First-principles data

Compound  System  Theory  Remark  Result
O/TiN(111) (1 ML in bulk-continuation N sites, 1/3 of the O present as OH)  C atom (bonded to 2 H, C and Al; one of 3 alike) of intact adsorbed AlEt3, coverage 1.08 × 10¹⁴ cm⁻²  RPBE ΔSCF on r2SCAN+rVV10 geometries  not checked against measurements; an idealized termination; the hole is probably overscreened in this small cell  core-level C 1s binding-energy shift (relative to C bonded to 2 H, C and Al in gaseous AlEt3, after adding the adsorbate-free surface's work function) -2.30 eV
wurtzite gallium nitride  Nb substituting for Ga (NbGa), net charge +2 per defect, number density 1 x 10^20/cm^3, scattering by free charge carriers excluded  PBEsol (partly with r2SCAN force constants) + T-matrix and Boltzmann transport  the same calculation in r2SCAN missed its lab check on dopants that give free carriers; the defect's scattering is probably a little low; from a small supercell, whose images affect the defect strongly  lattice thermal conductivity perpendicular to the c axis at room temperature 149 W/mK; κ_ph(300 K) along c 132 W/mK
otherwise clean Si(001)-2×1, strained by −3.0% in its plane  reaction SiH3* → SiH2* + H* (decomposition of an adsorbed fragment; the group's H moves to a surface Si atom that is three or more bonds from its site, and its Si atom bonds to a surface Si atom that is two bonds from its site) at the two atoms of one dimer (Si-SiH3 and Si-H), 2.22 nm² cell  r2SCAN+rVV10  not checked against measurements  reaction energy to the product, at the best site found -0.96 eV
clean (110) surface of NiAl  O atom (in OH; bonded to H, and to Al and Ni of the surface; donating an H bond to O) of reacted acetic acid (split into C2H3O (on Al and Ni) and OH (on Al and Ni)), coverage 1.08 × 10¹⁴ cm⁻²  RPBE ΔSCF on r2SCAN+rVV10 geometries  its lab check passed, but had no case like this; other products may be lower  binding energy of the O 1s photoemission line (zero at the Fermi level, calibrated using one measured line) 531.28 eV
amorphous HfO2 with 6.7 OH per 100 Å² of surface  reaction O-H* + HfCl4 → O-HfCl3* + HCl at a full inhibitor layer of trimethoxy(propyl)silane (bound by Si(nPr)(OMe)3 + H* → SiC5H13O2* + CH4O; 2.5 per nm²), less one molecule per cell,, 1.19 nm² slab cell, gas phase at 10 Pa  transition-state theory on ωB97M-V//r2SCAN+rVV10  not checked against measurements; one patch of a glass that a learned potential made; with estimated vibrations  k_B T² d ln k/dT for the reaction from the adsorbed state at 250 °C 0.75 eV; log10 of the rate constant from the adsorbed state in s⁻¹ at 250 °C 5.8; log k_b (base 10, backward reaction, s⁻¹) at 250 °C 7.2; E_a for desorption of the gaseous product (Arrhenius, 250 °C) 0.31 eV; 250 °C desorption rate constant of the gaseous product, as log10(k/s⁻¹) 11.2; log10 of the reactive uptake coefficient at 250 °C 0.0
gaseous BiH3  name: bismuth trihydride  PBE0-D3(BJ)//ωB97X-D3(BJ)  not checked against measurements; the ion is at best metastable  EA_ad -0.29 eV; vertical detachment energy of the anion 0.75 eV
fluorinated (0001)-oriented alpha-phase Al2O3, fluorine areal density 10.2×10¹⁴ cm⁻²  reaction Al(PMe3)* + PMe3(g) → Al(PMe3)2* at a top Al atom (originally bonded to 3 F and 3 O), on a reconstructed surface, cell area 1.37 nm²  ωB97M-V//r2SCAN+rVV10  not checked against measurements; a state may be metastable; the starting site has a lower form; the surface has many rebuilt forms, and lower ones may exist  reaction energy of the ligand's uptake -0.10 eV
O + Au system (two neutral atoms in free space)  lowest state found, classical two-body scattering using the repulsive portion of V(R), COM collision energy  scalar-relativistic r2SCAN  not checked against measurements  transport cross-section σ_tr at E = 100 eV 2.99 Å²; transport cross-section σ_tr at E = 300 eV 1.85 Å²; transport cross-section σ_tr at E = 1000 eV 0.972 Å²; transport cross-section σ_tr at E = 3000 eV 0.473 Å²